Calculations on electrons in WSe2 (P-6m2) with HSE06 + SOC yield a max. power factor/τ (T = 300 K) of 16 ×10¹⁰ W/(m K² s), a max. power factor/τ (T = 600 K) of 53 ×10¹⁰ W/(m K² s) and a max. power factor/τ (T = 900 K) of 88 ×10¹⁰ W/(m K² s).

Calculations on Ti8CoCu3 (P4/mmm, #123) with r2SCAN + SOC yield a Co orbital moment for magnetization along the c axis of 0.037 Bohr magnetons and an orbital moment μL of Co for spins parallel to the a axis of 0.039 Bohr magnetons.

With r2SCAN+rVV10, we obtain for Ba3Se (R-3m, #166) a Vzz(Se) of 1.58 ×10²¹ V/m² and an asymmetry parameter of the electric field gradient at Se of 0.46.

With r2SCAN+rVV10 with HSE06 band edges, we obtain for the Pbcn Rh2S3 (100)/Imma Zn2SnO4 (001) [spinel (100)] heterojunction a hole barrier from Rh2S3 into Zn2SnO4 of 1.30 eV and an electron barrier from Zn2SnO4 into Rh2S3 of -0.38 eV.